## antipolar orthorhombic (Pbca) Hf0.5Zr0.5O2 with Si on 6.25% of the cation sites, clamped to the polar phase's (111) plane at +3% biaxial strain, in its own lowest orientation, one quasi-random Hf15Zr15Si2O64 cell
LDA results
remark: not checked against measurements
calculated VBM–CBM gap (counting any defect levels): 3.53 eV

## Hf₀.₅Zr₀.₅O₂:La (Pca2₁, 6.25% cation-site substitution, 1.56% of O sites vacant for charge balance), film orientation (001), -1% biaxial strain, Hf₁₅Zr₁₅La₂O₆₃ simulation cell, one quasi-random structure
r²SCAN+rVV10 results
remark: not checked against measurements
calculated VBM–CBM gap (counting any defect levels): 3.99 eV

## Ti-substituted Pca2₁ ZrO₂, 12.5% of cation sites, film orientation (111), 0% biaxial strain, Zr₂₈Ti₄O₆₄ simulation cell, one quasi-random structure
HSE06 on r²SCAN+rVV10 geometries results
remark: not checked against measurements
calculated VBM–CBM gap (counting any defect levels): 4.61 eV

## wurtzite GaN with Sc on 25% of the cation sites, (0001) film at 0% biaxial strain, one quasi-random Ga36Sc12N48 cell, uniform polarization reversal through the layered hexagonal structure
HSE06 on r²SCAN+rVV10 geometries results
calculated VBM–CBM gap (at the transition state): 3.21 eV

## rutile TiO₂ with 2 Ti replaced by Ga and 1 oxygen vacancy in a supercell of 16 formula units, most stable ordering identified (Cm), optimized at zero stress
DD-PBE0 on r²SCAN+rVV10 geometries results
remark: not checked against measurements
calculated VBM–CBM gap: 3.28 eV

## tetragonal (P42/nmc) HfO2 with Al on 6.25% of the cation sites and compensating vacancies on 1.56% of the O sites, clamped to the polar phase's (001) plane at +2% biaxial strain, in its own lowest orientation, one quasi-random Hf30Al2O63 cell
PBEsol results
remark: not checked against measurements; the tetragonal cell is distorted, and is tetragonal only on average
calculated VBM–CBM gap (counting any defect levels): 4.23 eV

## zinc blende AlN with Zn on 33.3% of the cation sites and Ta on 16.7% of the cation sites, stress-free, one quasi-random Al24Zn16Ta8N48 cell
HSE06 on r²SCAN+rVV10 geometries results
remark: this method missed its lab check
calculated VBM–CBM gap (counting any defect levels): 1.52 eV

## P21/c HfO₂ with 6.25% of the cations replaced by Al and 6.25% by Nb, in-plane cell vectors of the polar phase's (001) plane scaled by +2% biaxial strain, own orientation of lowest energy, one special quasi-random Hf₂₈Al₂Nb₂O₆₄ cell
r²SCAN+rVV10 results
remark: not checked against measurements
calculated VBM–CBM gap (counting any defect levels): 3.46 eV

## Si-doped o-HfO₂ (Pca2₁) at 6.25% of the cation sites, with the dopants layered in successive adjacent cation planes perpendicular to b, Hf₃₀Si₂O₆₄ cell relaxed to zero stress, spatially uniform P reversal passing through the tetragonal configuration
HSE06 on r²SCAN+rVV10 geometries results
calculated VBM–CBM gap (at the transition state): 6.17 eV

## CaTiO₃ crystallized in a perovskite lattice, (110) film at +2% biaxial strain, space group Pna21
LDA results
remark: not checked against measurements
calculated VBM–CBM gap: 2.55 eV

## Ca-substituted CaTiO₃ perovskite (1 Ca replacing Ti, 1 O vacancy, 8-f.u. cell), space group P1, fully optimized lattice, most stable atomic arrangement found
DD-PBE0 on r²SCAN+rVV10 geometries results
remark: not checked against measurements
calculated VBM–CBM gap: 3.99 eV

## layered hexagonal (held flat) GaN with Y on 33.3% of the cation sites, clamped to the wurtzite phase's (0001) plane at +2% biaxial strain, one quasi-random Ga32Y16N48 cell
HSE06 on r²SCAN+rVV10 geometries results
remark: this method missed its lab check
calculated VBM–CBM gap (counting any defect levels): 2.43 eV

## non-polar orthorhombic (Pbcn) Hf0.5Zr0.5O2 with Ti on 6.25% of the cation sites, stress-free, one quasi-random Hf15Zr15Ti2O64 cell
PBEsol results
remark: not checked against measurements
calculated VBM–CBM gap (counting any defect levels): 3.58 eV

## orthorhombic antipolar ZrO₂ (space group No. 61, Pbca) containing strontium on 9.38% of its cation sites and charge-balancing oxygen vacancies on 4.69% of its O sites, 0 GPa, Zr₂₉Sr₃O₆₁ quasirandom supercell, single configuration
PBEsol results
remark: not checked against measurements
calculated VBM–CBM gap (counting any defect levels): 3.71 eV

## tetragonal (P42/nmc) ZrO2 with Sc on 18.8% of the cation sites and compensating vacancies on 4.69% of the O sites, stress-free, one quasi-random Zr26Sc6O61 cell
HSE06 on r²SCAN+rVV10 geometries results
remark: not checked against measurements
calculated VBM–CBM gap (counting any defect levels): 5.50 eV

## yttrium-doped wurtzite Al₀.₇₅Sc₀.₂₅N (16.7% of cation sites), film orientation (0001), +1% biaxial strain, Al₂₈Sc₁₂Y₈N₄₈ simulation cell, one quasi-random structure
HSE06 on r²SCAN+rVV10 geometries results
remark: this method missed its lab check
calculated VBM–CBM gap (counting any defect levels): 4.09 eV